Crystal & Symmetry & System & Functional & Surface energy [J/m²] \\
\hline
LaAsTe & Pnma & (111) surface & r2SCAN & 0.63 \\
Hf6CoGa2 (11-20) surface & P-62m & - & r2SCAN & 1.89 \\